{"compound": "ordered Ge0.4Si0.6C", "space_group": "Imm2", "method": "DFT-HSE06", "N(E) within ~0.4 eV of EF [states/eV per atom]": 0.085}
{"compound": "Hf5CuPb3", "space_group": "P63/mcm", "system": "Sb_Pb, 1 in every 12 substituted", "method": "SG4", "N(E) within ~0.4 eV of EF [states/eV per atom]": 0.714}
{"compound": "NbW3Se6Te2", "space_group": "Pm", "system": "Te_Se⁰ (site 3 of 6), supercell size: 24 atoms", "method": "DFT-HSE06", "remark": "doubtful: the cells may differ in a second way, such as a distortion that only some of them made, so their differences needn't come from the stated change", "N(E) within ~0.4 eV of EF [states/eV per atom]": 0.164}
{"compound": "Mg3PtPd2Zn3", "space_group": "P-62m", "system": "Sn_Zn, 1 in every 9 substituted", "method": "DFT-r2SCAN", "N(E) within ~0.4 eV of EF [states/eV per atom]": 0.336}
{"compound": "MnCo3PtNi3", "space_group": "Pmm2", "system": "Al_Co (next to 4 Co, 2 Mn, 4 Ni and 2 Pt), 1 in every 12 substituted", "method": "DFT-r2SCAN", "N(E) within ~0.4 eV of EF [states/eV per atom]": 0.787, "spin polarization near the Fermi level [%]": -57.82, "total spin moment per cell [Bohr magnetons]": 44.6, "maximum atom-resolved spin moment [Bohr magnetons]": 3.561}
{"compound": "NiRh2S4", "space_group": "I41/amd", "system": "P substituting for S, 1 in 16", "method": "DFT-HSE06", "N(E) within ~0.4 eV of EF [states/eV per atom]": 0.401}
{"compound": "ordered Zr0.25Ti0.75CoNiZn", "space_group": "I222", "method": "BEEF-vdW", "N(E) within ~0.4 eV of EF [states/eV per atom]": 0.665}
{"compound": "A15 niobium-germanium", "system": "Pb_Ge, 1 in every 8 substituted", "method": "DFT (LDA)", "N(E) within ~0.4 eV of EF [states/eV per atom]": 1.109}
{"compound": "SrPtCu4", "space_group": "P-6m2", "system": "Au_Cu (6-fold site), 1 in every 24 substituted", "method": "DFT-r2SCAN", "N(E) within ~0.4 eV of EF [states/eV per atom]": 0.279}
{"compound": "Ca2Ni3GaSi4", "space_group": "P-4m2", "system": "Sc_Ca, 1 in every 8 substituted", "method": "DFT-HSE06", "N(E) within ~0.4 eV of EF [states/eV per atom]": 0.281}
{"compound": "BaPtSnGe2", "space_group": "I4mm", "method": "DFT (LDA)", "N(E) within ~0.4 eV of EF [states/eV per atom]": 0.369}
{"compound": "La3Pd2Sn4", "space_group": "C2/m", "system": "Lu substituting for La (8-fold site), 1 in 12", "method": "DFT-PBEsol", "N(E) within ~0.4 eV of EF [states/eV per atom]": 0.578}